Calculated properties

When PdMnP [No. 189] is calculated with DFT (r2SCAN), the enthalpy of formation is -0.54 eV/atom. When K3Ca2Y3Se8 [Pm] is calculated with r2SCAN+rVV10, the enthalpy of formation is -2.09 eV/atom.